Formula; Symmetry; Functional; Result
monoclinic CsBi2ClF6; C2/m; r2SCAN+rVV10; "crystal density 6.58 g cm⁻³; atomization energy per atom 3.76 eV atom⁻¹"
cubic perovskite RbHgF3; -; DFT-r2SCAN; "crystal density 6.09 g cm⁻³; energy relative to the most stable decomposition products 11 meV per atom; atomization energy per atom 2.93 eV atom⁻¹"
orthorhombic BaYCuS3; Cmcm; DFT-r2SCAN; "crystal density 4.61 g cm⁻³; energy relative to the most stable decomposition products -59 meV per atom; atomization energy per atom 5.14 eV atom⁻¹"
rhombohedral LuNiOsH6; R3m; DFT-r2SCAN; "crystal density 8.98 g cm⁻³; atomization energy per atom 3.76 eV atom⁻¹"
NaMgSb; P4/nmm; r2SCAN+rVV10; "crystal density 3.46 g cm⁻³; energy relative to the most stable decomposition products -121 meV per atom; atomization energy per atom 2.56 eV atom⁻¹"
tetragonal ZrGa; I41/amd; DFT-r2SCAN; "crystal density 6.96 g cm⁻³; DOS at EF 0.48 per eV per atom"
orthorhombic HfPtGe; Pnma; r2SCAN+D4; "crystal density 14.80 g cm⁻³; energy relative to the most stable decomposition products 93 meV per atom; DOS at EF 0.05 per eV per atom"
BaMg3Ge2; P4/nmm; DFT-r2SCAN; "crystal density 3.92 g cm⁻³; energy relative to the most stable decomposition products 11 meV per atom; atomization energy per atom 2.98 eV atom⁻¹; DOS at EF 0.03 per eV per atom"
tetragonal Ni2PdSi; I4/mcm; DFT-PBE; "crystal density 8.56 g cm⁻³; energy relative to the most stable decomposition products 71 meV per atom; atomization energy per atom 4.88 eV atom⁻¹; DOS at EF 0.28 per eV per atom"
Zn3SeS2; R3m; DFT-r2SCAN; "crystal density 4.56 g cm⁻³; energy relative to the most stable decomposition products 13 meV per atom; atomization energy per atom 3.07 eV atom⁻¹"
tetragonal LiMg2In; P4/mmm; DFT-r2SCAN; "crystal density 3.36 g cm⁻³; energy relative to the most stable decomposition products 24 meV per atom; atomization energy per atom 2.03 eV atom⁻¹; DOS at EF 0.34 per eV per atom"
rhombohedral La9Pt7; R-3; DFT-r2SCAN; "crystal density 9.96 g cm⁻³; energy relative to the most stable decomposition products 30 meV per atom; atomization energy per atom 5.81 eV atom⁻¹; DOS at EF 0.81 per eV per atom"